aqueous conversion of [Ge(HPO4)(OH)4]²⁻ (trigonal bipyramidal, singlet, ligand bound by 1 phosphoryl O, protonated at phosphoryl O) to [Ge(HPO4)(OH)4(H2O)]²⁻ (octahedral, singlet, ligand bound by 1 phosphoryl O, protonated at phosphoryl O), balanced by liquid water; ligand, in any protonation state: phosphate | r2SCAN-D4/SMD//B3LYP-D4 with no outer waters (remark: not checked against measurements) | standard ΔG at 25 °C 21.6 kJ/mol
beta-gallia, substitutional tantalum impurity at the gallium site (Ta(Ga)), on the 4i site with 6 O neighbours at a mean 2.00 Å | r2SCAN with HSE06 band edges + a polaron self-interaction correction (remark: a lower state may be missing; spin-orbit coupling matters here, and is left out; less sure for a partly filled d or f shell; the host's gap may be too narrow) | (+1/+2) CTL above the VBM 3.29 eV | (+1/+2) CTL below the CBM 0.91 eV